First-principles data

HSE06 with spin–orbit coupling run on orthorhombic Cu2CdSnSe2S2 in Fmm2, No. 42 finished: S_undoped(600 K) with DOS scattering = -691 uV/K, S_undoped(900 K) with DOS scattering = -452 uV/K